We ran r2SCAN+rVV10 on SrGaSn (#194) and found that its heat of formation is -0.66 eV per atom.
We ran r2SCAN on CaRuPF (#129) and found that its heat of formation is -2.24 eV per atom.
We ran r2SCAN+rVV10 on PdSO3 (palladium(II) sulfite) (#11) and found that its heat of formation is -0.98 eV per atom.
When rhombohedral elemental antimony (#166) (non-spin-polarized) is calculated with r2SCAN, the heat of formation is 0.00 eV per atom. In the lab, Sb (amorphous, IV, explosive) shows a formation enthalpy of 2.54 kcal/mol (298 K, relative to crystalline Sb III).